| crystal | symmetry | system | method | calculated band gap [eV] |
|---|---|---|---|---|
| CsRbIn2I6 | Cm, No. 8 | lattice fixed to that of CsRbIn2Br6 | DFT-HSE06 | 2.66 |